| Compound | Functional | Result |
|---|---|---|
| (11-23) GB in Ru with S occupying interstitial sites 1 and 2, the expanded Ru site vacant and C substituting for Ru at the compressed site | r²SCAN (CP2K, on a learned potential's structure, mesh ang: 28, transmission mesh ang: 130) | specific resistance 0.994 fΩ m² |
| (11-23) grain boundary in ruthenium where P occupies void 2 and S replaces the host atom at the compressed site | r²SCAN (CP2K, on a learned potential's structure, mesh ang: 28, transmission mesh ang: 130) | specific resistance 0.905 fΩ m² |
| Si diffusion step via Si(0)–Si(3+)–O at the Si(001)–SiO₂ interface with roughness (entry 25, with Si–Si distance 2.37 Å and Si–O–Si angle 141°) | HSE06 (CP2K, on relaxed structures, auxiliary basis: admm-tz2p) | formation energy relative to the atom in crystalline Si 3.53 eV |
| Ga hopping along Si⁰-Si²⁺-O at a Si(001)/SiO2 interface, model A (entry 32: Si-Si 2.36 Å, Si-O-Si 142°) | HSE06 (VASP, on relaxed structures) | formation energy relative to the atom in crystalline Si 2.70 eV |
| sample 17 of the junction between amorphous Ti₀.₅₀Si₀.₅₀ and the underlying Si with one P atom in an interstice of the film (site 3, coordination shell of 4 Ti and 4 Si) | a tunnelling model on HSE06 with spin–orbit coupling | log10 of the contact resistivity in Ω cm² -8.90 |
| a (10-12) grain boundary in Ru with C in hole 1 and O for its roomy atom | r²SCAN (CP2K, on a learned potential's structure, mesh ang: 28, transmission mesh ang: 130) | specific resistance 1.029 fΩ m² |
| Mo Σ13(510) GB with interstitial C (site 1) and substitutional O (expanded site) | r²SCAN (VASP, on a learned potential's structure, cutoff ev: 450, mesh ang: 32, semicore: True) | segregation energy per defect -1.64 eV; boundary energy -0.11 J/m² |
| H₃Si-AsH₂ bond activation by insertion of SnHF | CCSD(T) at the basis limit | insertion barrier 77.45 kJ/mol; reaction energy -81.50 kJ/mol |
| a Σ5(210) grain boundary in Rh with B in hole 1 and Si for its roomy atom | r2SCAN meta-GGA | segregation energy per defect -0.89 eV; excess volume 1.34 Å |
| Σ = 9 (114) coincidence site lattice boundary in pure copper | PET-MAD (a learned potential) | boundary energy 0.69 J/m²; excess volume 0.160 Å |
| H₃C-SiH₃ bond activation by insertion of Al(OH) | ωB97M-V (PySCF, def2-TZVPD, basis: cc-pV(T+d)Z) | insertion barrier 184.29 kJ/mol |
| sample 2 of the a-Ti₀.₃₃(Si,Ge)0.67/Si₀.₅Ge₀.₅ contact stack with As-for-Ge substitution in the amorphous layer (site 1, local environment: 1 Ti, 4 Ge) | r²SCAN (VASP, relaxed, k points: 4) | segregation energy from the bulk -0.99 eV; shift of the electron barrier -0.123 eV; volume added by the dopant -0.658 Å³ |
| oxygen on +4%-strained Al_ML/Ir(111) | the mean of r²SCAN and BEEF-vdW | O adsorption energy at 1/4 ML -4.92 eV; O adsorption energy from 1/4 to 1/2 ML -4.98 eV; O adsorption energy from 1/2 to 1 ML -5.36 eV; change in work function at 1/4 ML 0.09 eV; upright O vibration at 1/4 ML 465 cm⁻¹; energy of swapping the top two layers under oxygen 0.99 eV/atom |
| O/Ni(111) at -4.5% strain | BEEF-vdW (VASP, free layers: 4, k points: 12, layers: 7) | O adsorption energy at 1/4 ML -1.95 eV; O adsorption energy from 1/4 to 1/2 ML -0.63 eV |
| Si(110)/SiO₂ interface model G with one P atom hopping along Si(3+)-NH-Si(3+) (NH replacing O, across #4, 125° Si-O-Si angle) | r²SCAN (VASP, relaxed, cutoff ev: 600, force limit: 0.02, mesh: 3) | formation energy relative to the atom in crystalline Si 4.51 eV |
| O₂ on 1/4 ML O/W(110) | the mean of r²SCAN and BEEF-vdW | O2 dissociation barrier 0.00 eV; O2 dissociative adsorption energy -7.75 eV; work function before O2 arrives 4.92 eV |